Q: What does r²SCAN give for Hg5Eu [Cmmm]?
A: The Eu-5d N(E_F) per eV per Eu atom is 0.94, the Eu-4f N(E_F) per eV per Eu atom is 0.29 and the Hg-5d N(E_F) per eV per Hg atom is 0.010.

Task: estimate the r²SCAN result for BaSrPd2Tl4 [Amm2].
Answer: Ba-5d N(E_F) per eV per Ba atom 0.39, Sr-4d N(E_F) per eV per Sr atom 0.31, Pd-4d N(E_F) per eV per Pd atom 0.19, Tl-6s N(E_F) per eV per Tl atom 0.079 and Tl-6p N(E_F) per eV per Tl atom 0.53

Q: What does r²SCAN give for Rh2SrB2 [Fddd]?
A: The Sr-4d N(E_F) per eV per Sr atom is 0.15, the Rh-4d N(E_F) per eV per Rh atom is 0.15 and the B-2p N(E_F) per eV per B atom is 0.16.

Q: What does r²SCAN give for Fe3Pd6Al [P21/m]?
A: The Fe-3d N(E_F) per eV per Fe atom is 0.63, the Pd-4d N(E_F) per eV per Pd atom is 0.22 and the Al-3p N(E_F) per eV per Al atom is 0.29.